Al [Fm-3m], point defect N(i) by r2SCAN + defect scattering theory -> residual resistivity in the dilute limit 3.80 μΩ cm per at.%
MoSi2 [I4/mmm], off-center O on Mo's site by PBEsol + defect scattering theory (remark: not checked against measurements; only the initial slope, as a whole at.% may add far less) -> residual resistivity in the dilute limit (averaged over directions) 89.5 μΩ cm per at.%